Simulation summary

F3Fr2Li (C2/m) was studied in r2SCAN shifted to the HSE06 gap, where its principal refractive index at 589 nm (axis nearly normal to the ab plane) equals 1.57, its index of refraction for b-polarized light (589 nm) equals 1.58 and its refractive index at 589 nm in a direction 4° from the a axis equals 1.58.
Within HSE06, NaCr2CmO8 (I-4m2) is found to have a calculated minimum direct band gap of 3.43 eV and a calculated E_g (with SOC) of 2.81 eV.
Within r²SCAN, La8Co3Ni2 (C2/m) is found to have a shortest La–Co distance of 2.64 angstrom and a shortest La–Ni distance of 2.73 angstrom.
Cu2MnO4 (Fddd) was studied in r2SCAN+U, where its shortest Cu–O distance equals 1.86 angstrom and its shortest Mn–O distance equals 1.92 angstrom.
Within r2SCAN+rVV10, Ba10Sb4O3 (I4/mmm) is found to have a plasma frequency ω_p of 2.09 eV, an rms Fermi velocity ⟨v_F²⟩^(1/2) of 3.62 ×10⁵ m/s, an electrical resistivity times electron MFP of 43.1 ×10⁻¹⁶ Ω m², a minimum unscreened plasma frequency of 0.88 eV, a largest principal plasma frequency of 2.48 eV and a resistivity × MFP along the best axis of 31.0 ×10⁻¹⁶ Ω m².
CrMnFe (I4mm) was studied in r²SCAN, where its density of states at the Fermi level equals 0.42 per eV per atom.
Ga2I8Mn (C2/m) was studied in r2SCAN+U+rVV10, where its average spin moment per Mn atom including induced moments equals 5 Bohr magnetons.
ordered LiMg0.5Zn0.5F3 (R3) was studied in r²SCAN, where its calculated E_gap equals 6.60 eV.